DFT results

MnFePt2Ni4 (P-4m2, No. 115), 1:1 superlattice
functional: PBEsol+DMFT
largest lasting moment of a d shell in the paramagnet: 3.648 μB
largest instantaneous moment of a d shell: 3.796 μB